r²SCAN run on (001)-oriented θ-CuAl2 surface ending in a layer of Al and bearing a single F adatom in each cell, periodic surface cell of 144 Å² (remark: not checked against measurements) finished: share of surface-reflected electrons that conserve k∥ = 0.90, fraction of electrons reflected into a different band = 0.18
r²SCAN run on hcp Ru(10-10) surface with a single Cl adatom per surface supercell, cleaved so that the top layer lies 0.78 Å above the next layer, surface cell of 92 Å² (remark: not checked against measurements) finished: share of surface-reflected electrons that conserve k∥ = 0.78, fraction of electrons reflected into a different band = 0.55
r²SCAN run on L12 Al3Zr(111) with one adsorbed Cl atom per cell, 116 Å² surface cell (remark: not checked against measurements; a wider cell would probably scatter more) finished: share of surface-reflected electrons that conserve k∥ = 0.79, fraction of electrons reflected into a different band = 0.22
r²SCAN run on fcc Rh(100) under a thin melt-quenched SiOCH layer, layer of 47 atoms per nm², mean of 2 samples, 116 Å² surface cell (remark: not checked against measurements; a learned potential made the layer) finished: share of surface-reflected electrons that conserve k∥ = 0.41, fraction of electrons reflected into a different band = 0.43